Sc₄GeS₂ (P2₁/m), neutral Sc vacancy (next to 2 Ge, 3 S and 1 Sc), 28-atom supercell, elemental reference states / r²SCAN / energy of formation 2.08 eV
HfPdSn (P6₃mc) / HSE06 / DOS near E_F (about ±0.4 eV) 0.178 states/eV per atom
TaPd (P4/nmm), vanadium at the Ta position, 1 out of 16 / r²SCAN / DOS near E_F (about ±0.4 eV) 0.601 states/eV per atom
Mg₉In₂Sn (P4/mmm), neutral N interstitial, 24-atom supercell, elemental reference states / PBEsol (remark: doubtful) / energy of formation -1.73 eV
Co₂AlSi, thin (110)-oriented layer, ~8 Å thick, indexed on the ordered crystal's axes, outermost Al replaced by Ga / HISS / magnetization M 0.44 Bohr magnetons per atom
MgCo₂BiO₆ (R3), neutral Bi vacancy, 40-atom host supercell / MS-PBEl / DOS near E_F (about ±0.4 eV) 0.237 states/eV per atom / spin polarization ratio near the Fermi energy -39.22 % / total magnetic moment per cell 1.369 μB / max. atomic spin moment m_s 0.202 μB
TlHF₂ (I4/mcm) / HSE06 / cell volume per atom 16.2 A^3/atom
CaLaCo4 (F-43m), neutral Ca-on-Co antisite, 24-atom cell / r²SCAN / DOS near E_F (about ±0.4 eV) 0.834 states/eV per atom / spin polarization ratio near the Fermi energy -49.08 % / total magnetic moment per cell 16.37 μB / max. atomic spin moment m_s 1.528 μB
Zr₂S₃Se (Pmn2₁) / mBEEF / calculated minimum direct band gap 1.303 eV
Ba₂Fe₂OSe₂F₂ (I4/mmm), (100) surface, 6.2 Å thick layer / PBEsol / electron work function 2.97 eV
Rb₂KInF₆ (I4/m), Ge at the In position, 1 out of 4 / HSE06 / calculated largest gap near E_F 5.260 eV / calculated gap between the highest occupied and lowest unoccupied levels 1.542 eV / total magnetic moment per cell 1 μB / max. atomic spin moment m_s 0.309 μB
K₂YScTe₈ (P422) / MS2 (remark: doubtful: it includes the strain energy of another functional's geometry) / alloy formation enthalpy from the P4/nbm parent compounds KScTe₄ and KYTe₄ 1.542 meV/atom
Li₂MgGeS₄ (I4̄), Sb at the Ge position, 1 out of 5 / r²SCAN / lattice constant a 5.640 Å / c 10.72 Å / ⟨d_NN⟩ (dopant site, 4-fold coordination) 2.493 Å / relative change in volume per atom 1.898 %
Ti₃Ta₃C₄Si₂ (P3̄m1), neutral Si vacancy, 48-atom host supercell / r²SCAN / DOS near E_F (about ±0.4 eV) 0.346 states/eV per atom
Ni₂InBi₃ (P4₂/mcm) / BEEF-vdW / DOS near E_F (about ±0.4 eV) 0.568 states/eV per atom
InGa₆As₇ (I4̄m2), neutral In-on-As antisite (site 1 of 4), 28-atom supercell, elemental reference states / HSE06 (remark: doubtful: it includes the strain energy of another functional's geometry) / energy of formation 2.90 eV
PdGaAl (I4mm) / r2SCAN+D3(BJ)-ATM / cell volume per atom 14.8 A^3/atom
ZrPd₉Sb₂ (P4/mmm), neutral Pd vacancy (site 4 of 4), 24-atom host supercell / LAK / DOS near E_F (about ±0.4 eV) 0.466 states/eV per atom
Cs₂NaTiCl₆ (Fm3̄m), (110) surface, 10.9 Å thick layer / r²SCAN / electron affinity χ 4.23 eV
Ca₂AuGa (P4/mmm), neutral Au-on-Ca antisite, 32-atom host supercell / SCAN+rVV10 / DOS near E_F (about ±0.4 eV) 0.494 states/eV per atom
MgHgPbSiP₄ (I4̄) / HSE06 / cell volume per atom 23.6 A^3/atom
Cu₃SbS₄ (Pmn2₁), Pb at the Sb position, 1 out of 4 / r2SCAN+SOC / DOS near E_F (about ±0.4 eV) 0.311 states/eV per atom
L10 MnAl, Ag at the Mn position, 1 out of 16 / PBEsol (remark: doubtful) / total magnetic moment per cell 32.99 μB
Ca₂MgCu₄ (I4/mcm), (101) surface, 15.0 Å thick layer / r²SCAN / mean nearest-neighbour distance 2.556 Å / z_max − z_min of the slab's atomic positions 14.49 Å / minimum atomic pair distance r_min 2.314 Å
Cd2SPo (I-42d), (110) surface, 4.4 Å film / HSEsol / calculated minimum direct band gap 2.605 eV
Lu2MoO6 (I-42m), (101) surface, 7.7 Å film / HSE06 / surface energy 0.65 J/m^2
PtAuGa2 (P-3m1), neutral Ga vacancy, 36-atom cell, from the pure elements / PET-OMat-S (machine-learned potential) / energy of formation 1.42 eV
In₃Ga₅TeSe₇ (P3m1), neutral In vacancy (site 3 of 3), 48-atom supercell, elemental reference states / BEEF-vdW (remark: doubtful: it includes the strain energy of another functional's geometry) / energy of formation 1.68 eV
NiSiSe (Pca2₁), (010) surface, 11.4 Å thick layer / HSE06 (remark: doubtful: it includes the strain energy of another functional's geometry) / surface energy 0.56 J/m^2
Ra₄Mg₄Sb₃PH₄ (P3m1) / HSE06 / calculated bandgap energy 2.25 eV
GeSi9C2 (Pmm2), neutral Si vacancy (site 9 of 9), 48-atom cell / OFR2 / DOS near E_F (about ±0.4 eV) 0.097 states/eV per atom
RbBrCl₂ (R3̄m), neutral Br-on-Cl antisite, 48-atom host supercell / WC / calculated largest gap near E_F 2.047 eV / calculated gap between the highest occupied and lowest unoccupied levels 2.047 eV